First-principles data

magnesium manganese oxide Mg7MnO8 (P4/mmm) by rigid-ion Morse (force field) → compression modulus 162 GPa
Cu-Ag compound Cu8Ag3 (C2/m) by SevenNet-0 (machine-learned potential) → compression modulus 118 GPa
yttrium rhenium platinum silicide Y2RePt3Si4 (P-4m2) by SevenNet-0 (machine-learned potential) → compression modulus 164 GPa
WMoPt2 (Cmmm) by BEEF-vdW → compression modulus 270 GPa